Q: What does r2SCAN+rVV10 give for O vacancy close to the Si(001)/Si4O5N2 interface (0.3 Å into the amorphous Si4O5N2 from interface 1, total charge 0, reaction: Si-Si + H2 → Si-H + H-Si) (remark: one path at one site in one model; not checked against measurements)?
A: The initial-state energy relative to the isolated neutral site and gas-phase H2 is 0.47 eV, the apparent reaction barrier measured from the isolated neutral site and gaseous H2 is 1.88 eV and the EFS relative to neutral site + H2(g) is -0.31 eV.